Simulation summary

Task: estimate the PBEsol result for the band of the bend of H bonded to two Si (one mode per cell) at the reacting site after the step SiH3* → SiH* + H2(g) (at two bonded surface atoms (Si-SiH3 and Si-H)) on otherwise H-covered Si(110) (1.3 nm² cell) (remark: the product may have lower forms).
Answer: harmonic wavenumber 682 cm-1

Q: What does rev-vdW-DF2 give for the band of the skeletal bend at CH bonded to two C and Ru (mixed with the antisymmetric Ru-C stretch of CH bonded to two C and Ru; one mode per cell) at the reacting site after the step O-H* + Ru(EtCp)(dmpd) → O-Ru(EtCp)* + Hdmpd (dmpd = 2,4-dimethylpentadienyl) on α-cristobalite SiO2(101) surface with 4.9 single silanol groups per nm² (1.6 nm² cell) (remark: such values missed their lab check in r2SCAN+rVV10; the product may have lower forms)?
A: The harmonic wavenumber is 558 cm-1.